At the GGA-PBE level, Y2TaNbO8 (Immm) (remark: doubtful: the cell and its end members may not have kept one structure) shows a mixing enthalpy with respect to Cmmm YTaO4 and Cmmm YNbO4 of 0.004 meV/atom.